Task: estimate the rev-vdW-DF2 result for an ordered monolayer of the alcohol C4H10O (R-OH → RO* + ½ H2, R = butyl) on pristine Ag(111) (packing density 5.56 molecules/nm², 2 per supercell) (remark: this kind of calculation missed its lab check; such tilts were far too large).
Answer: tail tilt ⟨θ⟩ from the surface normal 35.5 °

Task: estimate the rev-vdW-DF2 result for an ordered monolayer of the carboxylic acid C5H10O2 (R-COOH → RCOO* + H*, R = butyl, H* on a surface anion) on clean MgO(100) (packing density 4.55 molecules/nm², 2 per supercell) (remark: this kind of calculation missed its lab check; such tilts were far too large).
Answer: tail tilt ⟨θ⟩ from the surface normal 44.5 °

Task: estimate the rev-vdW-DF2 result for an ordered monolayer of the aminosilane C15H35NOSi (O-H* + R-SiMe2(NMe2) → O-SiMe2R* + HNMe2, R = 11-hydroxyundecyl) on hydroxylated α-Al2O3(0001), with 15.3 bridging OH per nm² (3.41 molecules per nm², 2 per cell) (remark: this kind of calculation missed its lab check; such tilts were far too large).
Answer: tail tilt ⟨θ⟩ from the surface normal 51 °

Q: What does rev-vdW-DF2 give for an ordered monolayer of the silanetriol C4H12O3Si (O-H* + R-Si(OH)3 → O-Si(OH)2R* + H2O, R = butyl) on hydroxylated rutile SnO2(110), with 4.7 terminal OH and 4.7 bridging OH per nm² (packing density 4.66 molecules/nm², 2 per supercell) (remark: this kind of calculation missed its lab check; sensitive to the slab's thickness; such tilts were far too large; the silanes aren't cross-linked; includes a rearrangement of the surface)?
A: The tail tilt ⟨θ⟩ from the surface normal is 15 °.

Task: estimate the rev-vdW-DF2 result for an ordered monolayer of the amine C12H27N (R-NH2 → RNH2*, R = dodecyl) on bare GaN(10-10) (4.06 molecules per nm², 2 per cell) (remark: this kind of calculation missed its lab check; such tilts were far too large; protons moved, so the layer isn't quite the equation's product).
Answer: tail tilt ⟨θ⟩ from the surface normal 46 °

Q: What does rev-vdW-DF2 give for an ordered monolayer of the carboxylic acid C11H5F17O2 (R-COOH → RCOO* + ½ H2, R = 1H,1H,2H,2H-perfluorodecyl) on theta-TaN(0001) terminated by Ta (packing density 3.84 molecules/nm², 2 per supercell) (remark: this kind of calculation missed its lab check; such tilts were far too large; a carboxylate has bent over, and binds through its carbon too)?
A: The tail tilt ⟨θ⟩ from the surface normal is 18 °.

Task: estimate the rev-vdW-DF2 result for an ordered monolayer of the carboxylic acid C13H26O2 (R-COOH → RCOO* + ½ H2, R = dodecyl) on bare WC(0001), ending in W (packing density 3.9 molecules/nm², 2 per supercell) (remark: this kind of calculation missed its lab check; such tilts were far too large; a carboxylate has bent over, and binds through its carbon too).
Answer: tail tilt ⟨θ⟩ from the surface normal 46 °

Task: estimate the rev-vdW-DF2 result for an ordered monolayer of the phosphonic acid C12H24F3O3P (R-PO(OH)2 → RPO3H* + ½ H2, R = 12,12,12-trifluorododecyl) on clean TiN(100) (packing density 4.48 molecules/nm², 2 per supercell) (remark: this kind of calculation missed its lab check; such tilts were far too large).
Answer: tail tilt ⟨θ⟩ from the surface normal 38.5 °